PBE gives η-Sn₄Au (001) (Ccce, No. 68) (6.7 Å film) a specific surface energy of 0.42 J/m2.
PBEsol gives rutile SnO₂ (001) (P4₂/mnm, No. 136) (6.4 Å film) a specific surface energy of 1.83 J/m2.
non-SCC DFTB (tight binding) predicts that monoclinic SiC (010) (Cm, No. 8) (5.8 Å film) has a specific surface energy of 0.29 J/m2. In experiments on SiC (hexagonal, P63mc), the mean surface energy is 3 J/m².
PBE gives the (101̄0) facet of trigonal IrTe₂ (iridium telluride) (P3̄m1, No. 164) (6.8 Å film) a specific surface energy of 0.54 J/m2.
r2SCAN predicts that B20 NiSi (001) (P2₁3, No. 198) (4.5 Å film) has a specific surface energy of 1.02 J/m2.
PBE+D4 predicts that the (101̄0) facet of hexagonal ZnTe (zinc telluride) (P6₃mc, No. 186) (5.0 Å film) (remark: doubtful: it includes the strain energy of another functional's geometry) has a specific surface energy of 0.67 J/m2. In experiments on ZnTe (F-43m), the surface energy is 0.56 J/m² ((110) face, fracture energy, fracture experiments).
r2SCAN predicts that the (110) facet of cubic Li₂AuGa intermetallic (F4̄3m, No. 216) (8.7 Å film) has a specific surface energy of 0.87 J/m2.
PBEsol+D3(BJ) predicts that the (11-20) surface of Cd2SSe (P3m1) (4.3 Å film) (remark: doubtful: it includes the strain energy of another functional's geometry) has a specific surface energy of 0.47 J/m2.
PBEsol gives monoclinic CdSbS₂Br (010) (C2/m, No. 12) (3.9 Å film) a specific surface energy of 0.20 J/m2.
PBE predicts that tetragonal ZrSiS (100) (P4/nmm, No. 129) (8.8 Å film) (remark: doubtful: it includes the strain energy of another functional's geometry) has a specific surface energy of 1.62 J/m2.
PBE+D3 predicts that orthorhombic ordered Mg₀.₂Cd₀.₂Hg₀.₆S (100) (Imm2, No. 44) (8.3 Å film) (remark: doubtful: it includes the strain energy of another functional's geometry) has a specific surface energy of 0.46 J/m2.
PBEsol predicts that the (110) facet of cubic CsKSe (cesium potassium selenide) (F4̄3m, No. 216) (5.7 Å film) has a specific surface energy of 0.16 J/m2.
PBEsol gives the (110) surface of WNi4 (I4/m) (12.0 Å film) a specific surface energy of 2.97 J/m2.
PBEsol gives the (110) facet of cubic FeW₃ intermetallic (Fm3̄m, No. 225) (6.5 Å film) a specific surface energy of 3.23 J/m2.
SevenNet-l3i5+D3(BJ) (machine-learned potential) predicts that the (110) surface of anatase TiO2 (I41/amd) (6.7 Å film) has a specific surface energy of 1.55 J/m2. When TiO2 (anatase, I41/amd) is measured, the mean surface energy is 0.7 J/m².
r2SCAN predicts that the (010) surface of WGeSi (Cmcm) (4.0 Å film) (remark: doubtful: it includes the strain energy of another functional's geometry) has a specific surface energy of 1.74 J/m2.
PBE gives the (110) facet of cubic Li₂PdAl intermetallic (F4̄3m, No. 216) (10.8 Å film) a specific surface energy of 0.95 J/m2.
PBEsol predicts that anatase-type ZrO₂ (001) (I4₁/amd, No. 141) (5.4 Å film) (remark: doubtful: it includes the strain energy of another functional's geometry) has a specific surface energy of 1.25 J/m2. In the lab, ZrO2 (monoclinic, P21/c) shows a mean surface energy of 2.9 J/m² (surface enthalpy, hydrated surface, averaged over facets, calorimetry on nanoparticles).
PBEsol predicts that the (112̄0) facet of hexagonal CoAg intermetallic (P6̄m2, No. 187) (9.3 Å film) has a specific surface energy of 1.17 J/m2.
PBE gives the (100) facet of tetragonal TiNbO₄ (titanium niobium oxide) (I4̄m2, No. 119) (3.9 Å film) a specific surface energy of 0.49 J/m2.
PET-OMat-S (machine-learned potential) gives monoclinic NbHfNO₃ (100) (P2₁, No. 4) (14.9 Å film) a specific surface energy of 1.18 J/m2.
optB88-vdW predicts that the (101̄0) facet of trigonal Ga₃AlIn₂N₆ (gallium aluminum indium nitride) (P31m, No. 157) (4.9 Å film) (remark: doubtful: it includes the strain energy of another functional's geometry) has a specific surface energy of 1.78 J/m2.
PET-OMat-S (machine-learned potential) gives trigonal ZnCuSSe (112̄0) (P3m1, No. 156) (7.6 Å film) a specific surface energy of 0.39 J/m2.
MS2 gives B1 ZnO (001) (6.4 Å film) (remark: doubtful: it includes the strain energy of another functional's geometry) a specific surface energy of 0.78 J/m2.
PBE gives the (001) facet of cubic WAl₁₂ intermetallic (Im3̄, No. 204) (7.5 Å film) (remark: doubtful: it includes the strain energy of another functional's geometry) a specific surface energy of 1.16 J/m2.
r2SCAN predicts that cubic Ag₂O (111) (Pn3̄m, No. 224) (8.1 Å film) (remark: doubtful: it includes the strain energy of another functional's geometry) has a specific surface energy of 0.64 J/m2.
PBE gives hexagonal ordered Mg₀.₅Zn₀.₅O (112̄0) (P6̄m2, No. 187) (3.5 Å film) a specific surface energy of 0.99 J/m2.
PBE gives the (10-10) surface of PtCuSn2 (P-3m1) (7.1 Å film) (remark: doubtful: it includes the strain energy of another functional's geometry) a specific surface energy of 0.86 J/m2.
PET-OMAD-S (machine-learned potential) gives cubic Rb₂SbCl₆ (111) (Fm3̄m, No. 225) (5.8 Å film) a specific surface energy of 0.05 J/m2.
PBE predicts that zinc-blende HfC (110) (7.1 Å film) has a specific surface energy of 1.97 J/m2. Experiment gives HfC (phase not stated) a mean surface energy of 2.13 J/m² (1723 K, multiphase equilibrium).
PBEsol gives the (010) facet of orthorhombic In₂AlP₃ (indium aluminum phosphide) (Imm2, No. 44) (6.1 Å film) a specific surface energy of 0.79 J/m2.
PET-OMAD-S (machine-learned potential) gives rhombohedral ordered Ga₀.₂Al₀.₈P (112̄0) (R3m, No. 160) (7.7 Å film) a specific surface energy of 0.99 J/m2.